Calculated properties

crystal; symmetry; case; method; remark; result
NiPdSi2; P21; -; r2SCAN; -; electronic DOS in a window of about ±0.2 eV centered on the Fermi energy 0.268 states/eV per atom
AuCu3-type ScIn3 (111); -; 7.7 Å slab; PBEsol; doubtful; electronic DOS in a window of about ±0.2 eV centered on the Fermi energy 0.673 states/eV per atom
AuCuAl2; P21/m; -; LDA; -; electronic DOS in a window of about ±0.2 eV centered on the Fermi energy 0.235 states/eV per atom
Mg; R-3m; -; PBE; -; electronic DOS in a window of about ±0.2 eV centered on the Fermi energy 0.397 states/eV per atom
TiNbN2 (001); I41/amd; 8.6 Å slab; PBE; -; electronic DOS in a window of about ±0.2 eV centered on the Fermi energy 0.486 states/eV per atom
InTe; -; film with its surfaces parallel to the (110) planes, ca. 13 Å thick, outermost indium exchanged for lead; LDA; -; electronic DOS in a window of about ±0.2 eV centered on the Fermi energy 0.343 states/eV per atom
CoNiSi4; R-3m; (11-20) surface, 3.8 Å film; PBE; -; electronic DOS in a window of about ±0.2 eV centered on the Fermi energy 0.507 states/eV per atom
Fe; -; film with its surfaces parallel to the (001) planes, ca. 7 Å thick, outermost iron exchanged for cobalt; PBEsol; -; "electronic DOS in a window of about ±0.2 eV centered on the Fermi energy 1.021 states/eV per atom; spin polarization near E_F -55.28 %; largest atomic spin magnetic moment 2.566 μB"
NiAs-type ZrTe (10-10); P63/mmc; 6.4 Å slab; PBEsol; -; electronic DOS in a window of about ±0.2 eV centered on the Fermi energy 0.391 states/eV per atom
TiNbAlC (11-20); P-6m2; 4.6 Å slab; PBE; -; electronic DOS in a window of about ±0.2 eV centered on the Fermi energy 0.708 states/eV per atom
TaV; Cmmm; (100) surface, 4.8 Å film; LDA; -; electronic DOS in a window of about ±0.2 eV centered on the Fermi energy 1.010 states/eV per atom
Au3CuSn4 (100); C2/m; 16.1 Å slab; PBEsol; doubtful; electronic DOS in a window of about ±0.2 eV centered on the Fermi energy 0.447 states/eV per atom